Calculated properties

Compound & Symmetry & Case & Theory & Harmonic wavenumber [cm-1] & Harmonic wavenumber (64-site cell, one k-point) [cm-1] & Harmonic wavenumber (¹⁸O in place of ¹⁶O at the defect's O) [cm-1] \\
\hline
CuAu-I ordered In$_{0.5}$Ga$_{0.5}$As & P$\bar{4}$m2, no. 115 & oxygen atom occupying an arsenic lattice site, In and Ga in alternate (001) planes (the real alloy is mostly random), charge +1, Cs symmetry, local vibrational mode: the 2nd highest of 2 & r²SCAN & 387 & 389 & 366 \\